formula	space group	theory	result
LaZn3Si	I4mm, tetragonal	r²SCAN	resistivity times mean free path, ρλ (along c) 32.10 10⁻¹⁶ Ω m²
MgCuP	P63mc	PBEsol	calculated band gap 0.36 eV